orthorhombic YLu2Ni3In3 (space group Amm2) by r2SCAN meta-GGA -> average nearest-neighbor distance around Lu (CN = 11) 3.055 Å